First-principles data

low-density amorphous InGaZnO4 (4.75 g/cm³), H atom (neighbours Zn at 1.65 Å (which has 3 O), Zn at 1.68 Å (4 O); nearest O at 2.56 and 2.68 Å) at an O vacancy holding one H (charge +1; as H on metal; the missing O was bonded to 1 In, 1 Ga and 2 Zn; nearest metals Zn at 1.7 Å, Zn at 1.9 Å, Ga at 2.2 Å, In at 2.5 Å and Zn at 3.1 Å) | HSE06 on r2SCAN geometries (remark: such values missed their lab check, which had only other elements; a learned potential made the glass) | ²H NMR quadrupolar coupling parameter C_Q 0.077 MHz | electric field gradient asymmetry parameter 0.30